PBEsol gives ordered In0.8Ga0.2Sb in Imm2, orthorhombic a heat of formation of -0.08 eV per atom.
SCAN predicts that intermetallic PdNiIn2 in Fm-3m, cubic has a near-Fermi-level density of states (DOS, window half-width ≈ 0.2 eV) of 0.372 states/eV per atom and a mean Fermi velocity ⟨v_F⟩ of 9.290 10⁵ m/s.
r²SCAN+D3(BJ) predicts that bismuth rhodium iodide (BiRhI6) in C2, monoclinic (-2.25% uniaxial strain along [100]) has a lowest q = 0 optical phonon frequency ν_opt (minus sign if imaginary) of 20.41 cm^-1.
r²SCAN predicts that Na2CdZn3AlGaO8 in P1, triclinic has a heat of formation of -1.96 eV per atom.
PET-MAD-S 1.6 (machine-learned potential) gives LuSeF in P4/nmm, tetragonal an atomic volume of 16.9 Å³ per atom.
LDA predicts that La2SeF2Cl2 in R-3m, rhombohedral (+2.4% uniaxial strain along [1-100]) has an atomic volume of 21.4 Å³ per atom.
PET-OMat-S+D3(BJ) (machine-learned potential) predicts that Ga5PSb4 in I-4 has a Voigt–Reuss–Hill shear modulus of 32.48 GPa, a Young's modulus (Voigt–Reuss–Hill average) of 81.47 GPa, a C11 of 91.30 GPa, a C12 of 33.31 GPa, a C13 of 40.81 GPa and a C33 of 84.94 GPa.
r²SCAN gives Hf3TiP4 in P3m1 (at 5 GPa) (remark: without LO-TO splitting) a highest optical phonon frequency at Γ of 409 cm^-1.
r²SCAN+D3(BJ) gives ordered In0.5Ga0.5Te in P3m1, trigonal (+1.2% biaxial strain in the (0001) plane) an elastic strain energy of 2.250 meV/atom and a ⟨σ_∥⟩ (tension positive) of 0.892 GPa.
PBEsol gives CaGa2Se2Te2 in Cccm, orthorhombic a calculated electronic band gap of 0.87 eV.
LAK predicts that germanium-III (+3% biaxial strain in the (001) plane, other dimensions held) has a calculated minimum direct band gap of 0.425 eV.
r²SCAN+rVV10 predicts that SnGe3Se3Te in Pm, monoclinic (-2.4% biaxial strain in the (001) plane) has a lowest q = 0 optical phonon frequency ν_opt (minus sign if imaginary) of 32.80 cm^-1.
Experimentally, SiSe2 (phase not stated) has a formation enthalpy of -177.6 kJ/mol (single crystal, 298.15 K, fluorine combustion calorimetry). SCAN+rVV10 gives silicon diselenide in P2_1/c, monoclinic a heat of formation of -0.48 eV per atom.
rVV10 predicts that intermetallic Hf2ZrRh in P4/mmm, tetragonal (remark: without LO-TO splitting) has a highest optical phonon frequency at Γ of 184 cm^-1.
WC predicts that intermetallic ScZrIn in P6_3/mmc, hexagonal (remark: doubtful: it includes the strain energy of another functional's geometry) has a heat of formation of -0.35 eV per atom.
PBE0 predicts that ordered RbSe0.75S0.25 in P3m1, trigonal has a calculated minimum direct band gap of 2.862 eV, a Voigt–Reuss–Hill shear modulus of 7.76 GPa, a Young's modulus (Voigt–Reuss–Hill average) of 19.48 GPa, a C11 of 30.45 GPa, a C12 of 15.43 GPa and a C13 of 6.36 GPa.
r²SCAN gives scandium tantalate in I-4m2, tetragonal (-2.25% uniaxial strain along [001]) a lowest q = 0 optical phonon frequency ν_opt (minus sign if imaginary) of 98.99 cm^-1, a lattice thermal conductivity (κ_xx + κ_yy + κ_zz)/3 at 300 K of 15.08 W/m·K, a lattice contribution to the thermal conductivity normal to the c axis at 300 K of 20.25 W/m·K and a lattice thermal conductivity (κ_xx + κ_yy + κ_zz)/3 at 300 K with one isotope per element of 15.09 W/m·K.
In experiments on NiO (Fm-3m), the ordered moment is 2 μB (for Ni, bulk). BEEF-vdW gives nickel(II) oxide in P3m1, trigonal a near-Fermi-level density of states (DOS, window half-width ≈ 0.2 eV) of 0.800 states/eV per atom, a spin polarization P close to the Fermi level of -79.66 % and a largest local spin magnetic moment μ_spin of 1.541 μ_B.
PET-MAD-S 1.6 (machine-learned potential) predicts that scandium gallium aluminum nitride (ScGa2AlN4) in R-3m, rhombohedral has a lowest q = 0 optical phonon frequency ν_opt (minus sign if imaginary) of 107.4 cm^-1.
PET-OMat-S (machine-learned potential) predicts that L10 VPt (+1% uniaxial strain along [001]) has an elastic strain energy of 1.230 meV/atom and an applied uniaxial stress (σ > 0 for tension) of 2.769 GPa.
r²SCAN gives Ni7Ag in Fm-3m a spin polarization P close to the Fermi level of -78.70 % and a largest local spin magnetic moment μ_spin of 0.823 μ_B.
DD-PBE0 gives PbTi2SnO6 in Amm2 (+1.2% biaxial strain in the (001) plane) a calculated minimum direct band gap of 2.478 eV.
Stillinger-Weber (force field) predicts that cadmium mercury zinc selenide (CdHgZn3Se5) in Imm2, orthorhombic has an incompressibility of 60 GPa.
HSE06 gives GaAl3P3Sb in Cm, monoclinic (at 4 GPa) (remark: without LO-TO splitting) a highest optical phonon frequency at Γ of 456 cm^-1.
r²SCAN gives Zr2N2Se in P-3m1, trigonal an atomic volume of 15.4 Å³ per atom.
PET-OMat-S (machine-learned potential) predicts that zinc titanium nitride in I-42d, tetragonal has an incompressibility of 152 GPa.
PET-OMat-S (machine-learned potential) predicts that barium palladium copper phosphide (Ba2PdCuP2) in P-6m2, hexagonal has a C44 of 27.56 GPa, a polycrystalline Poisson's ratio ν (Hill average) of 0.285, a longitudinal sound velocity v_l (polycrystalline) of 4.156 km/s, a transverse elastic wave velocity in the polycrystal of 2.280 km/s and a θ_D from elastic constants of 261.2 K.
HSE06 predicts that MgCdGe2As4 in I-4, tetragonal (+2% uniaxial strain along [100], other dimensions held) (remark: without LO-TO splitting) has a highest optical phonon frequency at Γ of 285 cm^-1.
r²SCAN+D3(BJ) gives Cs2AsBr5 in I4mm, tetragonal a harmonic mean of the directional hole effective masses of 1.872 mₑ.
HSE06 predicts that lanthanum scandium antimonide (LaScSb) in I4/mmm, tetragonal has a near-Fermi-level density of states (DOS, window half-width ≈ 0.2 eV) of 0.721 states/eV per atom.
r²SCAN+SOC predicts that rubidium lead hydride (RbPbH2) in C2, monoclinic (remark: doubtful) has a harmonic mean of the directional hole effective masses of 1.453 mₑ.
HSE12s predicts that intermetallic Au3Al in R-3m, rhombohedral has a calculated electronic band gap of 0.00 eV.